Calculated properties

HSE06 hybrid DFT run on Ga2Te5 (I4/m), Ni(Ga) defect, 1 out of 8 finished: calculated gap between filled and empty levels = 0.476 eV, net spin moment of the cell = 3 μB, largest spin moment on one atom = 1.442 μB
r²SCAN+SOC run on La3ScSn12 (P4/mmm), neutral N(i) defect, 32-atom supercell (remark: doubtful) finished: density of states within about 0.4 eV of the Fermi level = 0.498 states/eV per atom
rVV10 run on Mo3S4Se4W (Imm2), As(S) defect (next to 2 Mo and 1 W), 12.5% As doping (remark: doubtful: the moment doesn't fit the electron count, so bands are partly filled on this k-mesh) finished: net spin moment of the cell = 0.598 μB, largest spin moment on one atom = 0.101 μB
r2SCAN meta-GGA run on BCo6Hf2(111) (Fm-3m), 8.6 Å thick film finished: mean distance to the nearest neighbour = 2.096 Å, distance between the film's outermost nuclei = 6.605 Å, shortest distance between two atoms = 1.938 Å
DFT (PBEsol) run on AsCuNa2 (Cmcm) finished: lattice constant a = 8.814 Å, lattice constant b = 7.105 Å, lattice constant c = 5.257 Å, density = 3.721 g/cm³, mean distance to the nearest neighbour = 2.661 Å, mean distance from Na to its 15 nearest neighbours = 3.289 Å
r2SCAN meta-GGA run on Ti2W5 (R-3m) finished: lattice constant a = 4.479 Å, lattice constant c = 19.15 Å
HSE06 hybrid DFT run on Bi2S2Se(010) (Immm), 5.5 Å thick film finished: mean distance to the nearest neighbour = 2.618 Å, distance between the film's outermost nuclei = 2.752 Å, shortest distance between two atoms = 2.535 Å
DFT (PBEsol) run on MgPd2Pt5 (I4/mmm) (remark: without LO-TO splitting) finished: highest zone-center phonon = 299 cm⁻¹
HSE12s run on AsBiHg, (11-20)-oriented film, ca. 8 Å thick (remark: doubtful: this k-mesh is coarse for a metal) finished: ionization energy = 4.59 eV
DFT (PBEsol) run on GaMg2Ti (P4/mmm), Mo(Ti) defect, 1 out of 8 finished: density of states within about 0.4 eV of the Fermi level = 0.535 states/eV per atom
DFT (PBEsol) run on AgBa4Li3Pd4Zn4 (R3m) finished: density of states within about 0.4 eV of the Fermi level = 0.514 states/eV per atom, energy of mixing from BaPdAgZn and BaPdLiZn in the R3m structure = -4.344 meV/atom
r2SCAN meta-GGA run on As5La8S3 (R-3m) finished: volume = 28.2 Å³ per atom